Task: estimate the transition-state theory on optB88-vdW//r²SCAN+rVV10 (no better than guessing on published processes) result for the initial uptake of MoCl5 after the inhibitor pyridine (100 Pa; a full layer wherever it stays) on bare TiN(100) versus amorphous SiO2 with 4.1 OH per nm² (precursor at 10 Pa) (remark: r2SCAN+rVV10 missed its lab check on sticking probabilities; first steps on ideal surfaces, not a film's selectivity; one patch of a glass that a learned potential made; the slab has a lower form; this approach missed its lab check on selectivity; uptake on SiO2 may be too low; uptake on TiN(100) may be too high).
Answer: log₁₀(r(TiN(100))/r(SiO2)), T = 250 °C 0.0

Task: estimate the r²SCAN on r²SCAN+rVV10 geometries result for reacted GaEt3 (split into C4H10Ga (on Al and O) and C2H5 (on Al)) on bare α-Al2O3(0001) (coverage 0.73 per nm²) (remark: other products may be lower).
Answer: adsorbate-induced vacuum level shift relative to the adsorbate-free surface -0.31 eV

Task: estimate the optB88-vdW//rev-vdW-DF2 result for CH2NH(ads) → CH2N(ads) + H(ads) on the W(110) surface (remark: not checked against measurements).
Answer: reaction energy with each species adsorbed separately -0.65 eV

Q: What does ωB97M-V/SMD//B3LYP-D4 give for the H2O2-induced oxidation in water of the Ga–As linkage in a GaCl2(H2O)–AsH2 cluster representing GaAs (with 3 extra water molecules treated explicitly, 1 mol L⁻¹ etchant, oxidation via a multistep mechanism) (remark: this method missed its lab check; probably too high, as this functional overestimates saddles with a long O-O bond; includes the metal's uptake of water; the metal may hold too few waters)?
A: The electronic energy of the first transition state relative to the separated reactants (As-O forms, O-O breaks and 3 H transfers) is 52.3 kJ/mol.

Task: estimate the r²SCAN+rVV10 result for HfF4 on amorphous Si3N4 (4.3 NH2 and 4.3 NH per nm²) (coverage 0.86 × 10¹⁴ cm⁻², molecular state) (remark: not checked against measurements; one small patch, and a learned potential made the glass; the surface is metastable, as it has a lower form).
Answer: E_ads (negative for stable adsorption) -2.20 eV

Task: estimate the HSE06 (partly with r²SCAN force constants) + T-matrix and Boltzmann transport result for silver substituting for indium in zinc-blende indium monophosphide (net charge -2 per defect, number density 1 x 10^20/cm^3, scattering by free charge carriers excluded) (remark: the same calculation in r2SCAN missed its lab check on dopants that give free carriers; the defect's scattering is probably a little low; the change in the bonds probably reaches beyond the atoms calculated).
Answer: kL (T = 200 K) 47.9 W/m-K, kL (T = 400 K) 26.2 W/m-K and kL (T = 600 K) 17.9 W/m-K

Q: What does r²SCAN+rVV10 + transition-state theory with a kT/h prefactor give for a Ga dangling bond (backed by two As and one O) near the interface of Al2O3 on Ga-terminated GaAs(001) (0.8 Å into the GaAs from interface 1, the upper cation-terminated (001) face of GaAs against Al2O3, total charge 0, reaction: Ga• + H2 → Ga-H + H) (remark: one path at one site in one model; the released atom ends up bonded, not free; the H2 is bound to the site; not checked against measurements)?
A: The order of magnitude, log10(k/s⁻¹), of the forward rate with zero-point vibrational energy correction at 125 °C is 6.2, the order of magnitude, log10(k/s⁻¹), of the forward rate with zero-point vibrational energy correction at 400 °C is 9.2, the log10(k_rev/s⁻¹) with zero-point energy correction at 125 °C is 4.0 and the log10(k_rev/s⁻¹) with zero-point energy correction at 400 °C is 7.9.

Task: estimate the B2GP-PLYP-D3(BJ)//ωB97X-D3(BJ) result for the ionizing collision of an electron with a free PH2Br molecule producing PHBr + H⁺ + 2e (remark: not checked against measurements).
Answer: minimum energy thermochemically required for the reaction at 0 K 16.74 eV